Calculated properties

[HISS] WMoS2Te2 (P21/m, #11): electronic DOS in a window of about ±0.4 eV centered on the Fermi energy = 0.175 states/eV per atom
[r²SCAN] VMo3Ge8 (Immm, #71): electronic DOS in a window of about ±0.4 eV centered on the Fermi energy = 0.311 states/eV per atom, energy relative to the composition-weighted average of MoGe2 and VGe2 in their I4/mmm forms = 0.299 meV per atom
[BEEF-vdW] YRh4Ga2Al (R-3m): electronic DOS in a window of about ±0.4 eV centered on the Fermi energy = 0.296 states/eV per atom
[r²SCAN+D3(BJ)-ATM] Ba8IrO2 (P-1, #2), neutral Vac_Ba (9-fold site), 33-atom cell (remark: doubtful: the average over energy may be far from the value at the Fermi level itself, and can even change the other way): electronic DOS in a window of about ±0.4 eV centered on the Fermi energy = 0.826 states/eV per atom
[r²SCAN] Pt5Cu3 (P1), Pd substituting for Pt (site 4 of 5), 1 in 15: electronic DOS in a window of about ±0.4 eV centered on the Fermi energy = 0.822 states/eV per atom
[LDA] ZrTi6Sn2Si2 (R3m): electronic DOS in a window of about ±0.4 eV centered on the Fermi energy = 1.034 states/eV per atom
[HSE06] YZn2Al2 (I4/mmm, #139), neutral Ne_i, 25-atom cell: electronic DOS in a window of about ±0.4 eV centered on the Fermi energy = 0.219 states/eV per atom
[optPBE-vdW] NbPt2 (Immm, #71), Au_Pt, 1 in 18: electronic DOS in a window of about ±0.4 eV centered on the Fermi energy = 0.593 states/eV per atom
[MS-B86bl] La3Rh4Ga2 (C2/m), neutral La interstitial, 27-atom cell: electronic DOS in a window of about ±0.4 eV centered on the Fermi energy = 0.618 states/eV per atom
[AM05] ScMo2Al4 (I4/mmm, #139), neutral C_i, 28-atom cell: electronic DOS in a window of about ±0.4 eV centered on the Fermi energy = 0.461 states/eV per atom
[HSE06] ZrTiNb2Ni4Si8 (I4mm, #107): electronic DOS in a window of about ±0.4 eV centered on the Fermi energy = 0.414 states/eV per atom
[r²SCAN] TiZnGa (P63/mmc, #194), Cd_Zn, 8.33% Cd: electronic DOS in a window of about ±0.4 eV centered on the Fermi energy = 0.436 states/eV per atom
[r²SCAN] YFe2SiP (I4mm, #107): electronic DOS in a window of about ±0.4 eV centered on the Fermi energy = 0.575 states/eV per atom
[r²SCAN] TaTi4Pt3 (Cmmm, #65): electronic DOS in a window of about ±0.4 eV centered on the Fermi energy = 1.087 states/eV per atom, energy relative to the composition-weighted average of Ta5Pt3 and Ti5Pt3 in their Cmmm forms = 1.931 meV per atom
[HSE06] Ta3W2Mo (Cmmm), neutral W vacancy (site 3 of 3), 36-atom cell: electronic DOS in a window of about ±0.4 eV centered on the Fermi energy = 0.668 states/eV per atom
[r²SCAN] Sr3Au4Cu2 (C2/m, #12): electronic DOS in a window of about ±0.4 eV centered on the Fermi energy = 0.375 states/eV per atom